DFT results

Calculations on monoclinic PbSi2N4 [#11] with PBEsol (remark: doubtful) yield a reciprocal of the direction-averaged inverse hole effective mass of 1.566 m0.

Calculations on rhombohedral ScBiAl2O6 [#146] (+1.6% uniaxial strain along [0001]) with PBEsol yield a reciprocal of the direction-averaged inverse hole effective mass of 1.652 m0, an E_strained − E_unstrained of 1.701 meV/atom and a stress along the uniaxial loading direction (positive for tension) of 3.509 GPa.